formula; symmetry; case; functional; remark; result
low-temperature WLa2O6; -; Zr replacing La, at (0.07, 0.08, 0.92), Wyckoff 4a; HSE06; further charges may be stable; "transition level above valence band (+2/+1) 1.05 eV; transition level below conduction band (+2/+1) 3.69 eV; transition level above valence band (+1/0) 3.92 eV; transition level below conduction band (+1/0) 0.83 eV"
MgGa2Se2S2; R-3m; Eu on Mg's site; r2SCAN+rVV10 with HSE06 band edges; -; "transition level above valence band (+1/0) 1.64 eV; transition level below conduction band (+1/0) 0.74 eV"
rhombohedral ZnTiF6 (zinc fluorotitanate); R-3; Ta replacing Ti; r2SCAN with HSE06 band edges; "further charges may be stable; Its formation energy is below zero at every Fermi level, so either the crystal takes up this defect in bulk, or a competing phase that would limit it isn't listed"; "transition level above valence band (+1/0) 4.91 eV; transition level below conduction band (+1/0) 1.63 eV"
stibioclaudetite (SbAsO3); P21/c; V on As's site; r2SCAN+rVV10 with HSE06 band edges; -; "transition level above valence band (-1/-2) 3.43 eV; transition level below conduction band (-1/-2) 1.07 eV; transition level above valence band (-2/-4) 3.84 eV; transition level below conduction band (-2/-4) 0.66 eV"
rhombohedral HfBi2CaO6; R3; H at an interstitial site; r2SCAN with HSE06 band edges; -; "transition level above valence band (+1/-1) 2.78 eV; transition level below conduction band (+1/-1) 1.51 eV"
cubic Zn8Se7S; F-43m; vacant Zn site, 16e site (0.62, 0.62, 0.62); HSE06; -; "transition level above valence band (+2/0) 0.29 eV; transition level below conduction band (+2/0) 2.17 eV; transition level above valence band (0/-1) 0.57 eV; transition level below conduction band (0/-1) 1.89 eV; transition level above valence band (-1/-2) 0.75 eV; transition level below conduction band (-1/-2) 1.71 eV"
KGeO(PO4); Pna21; K vacancy, site 4a at 0.11 0.19 0; r2SCAN with HSE06 band edges; further charges may be stable; "transition level above valence band (0/-1) 1.80 eV; transition level below conduction band (0/-1) 3.84 eV"
Pb4Zr3TiO12; P1; Tl on Pb's site, site 1a at 0.24 0.5 0.74; HSE06; -; "transition level above valence band (+1/-1) 0.83 eV; transition level below conduction band (+1/-1) 3.14 eV"
cubic Zn3CdS4; P-43m; S self-interstitial; r2SCAN with HSE06 band edges; -; "transition level above valence band (+2/+1) 0.51 eV; transition level below conduction band (+2/+1) 2.43 eV; transition level above valence band (+1/0) 0.68 eV; transition level below conduction band (+1/0) 2.26 eV"
tetragonal ZnHgMg2Se4; I-42m; vacant Hg site; r2SCAN+rVV10 with HSE06 band edges; -; "transition level above valence band (-1/-2) 1.32 eV; transition level below conduction band (-1/-2) 0.81 eV"
cubic Zn4TeSe3; P-43m; antisite Te on the Zn sublattice; HSE06; -; "transition level above valence band (-1/-2) 1.86 eV; transition level below conduction band (-1/-2) 0.27 eV"
SrSi7P10; P1; P vacancy, site 1a at 0.55 0.16 0.91; HSE06; -; "transition level above valence band (+1/0) 0.88 eV; transition level below conduction band (+1/0) 0.48 eV; transition level above valence band (0/-1) 1.15 eV; transition level below conduction band (0/-1) 0.21 eV"
rhombohedral SmNaSe2; R-3m; Fe replacing Sm; HSE06; 4f levels left out; "transition level above valence band (+1/0) 0.03 eV; transition level below conduction band (+1/0) 2.51 eV; transition level above valence band (0/-1) 0.98 eV; transition level below conduction band (0/-1) 1.56 eV"
triclinic Zr3Y4O12; P-1; N replacing O, 2i position, fractional coordinates 0.17, 0.43, 0.57; r2SCAN with HSE06 band edges; -; "transition level above valence band (+3/+2) 1.42 eV; transition level below conduction band (+3/+2) 4.41 eV"
monoclinic CuBSeS; Cc; antisite Se on the B sublattice; HSE06; -; "transition level above valence band (+1/0) 0.37 eV; transition level below conduction band (+1/0) 2.00 eV; transition level above valence band (0/-1) 0.83 eV; transition level below conduction band (0/-1) 1.54 eV; transition level above valence band (-1/-2) 1.96 eV; transition level below conduction band (-1/-2) 0.41 eV"
monoclinic CaTe2O5; P2_1/c; C replacing O, 4e site (0.48, 0.61, 0.09); r2SCAN with HSE06 band edges; further charges may be stable; "transition level above valence band (0/-1) 3.23 eV; transition level below conduction band (0/-1) 1.49 eV; transition level above valence band (-1/-2) 3.40 eV; transition level below conduction band (-1/-2) 1.32 eV"